LaAs [Pm-3m] was studied in r2SCAN+rVV10, where its enthalpy of formation equals -1.45 eV atom⁻¹. In the lab, LaAs (NaCl structure, Fm-3m) shows a formation enthalpy of -73 kcal/mol, or -1.58 eV/atom.

C17H16Br2N2 [P2_1] was studied in r2SCAN+rVV10, where its mean net atomic charge of C from Bader analysis equals 0.10 e, its mean net atomic charge of H from Bader analysis equals 0.04 e, its mean net atomic charge of N from Bader analysis equals -1.11 e and its mean net atomic charge of Br from Bader analysis equals -0.09 e.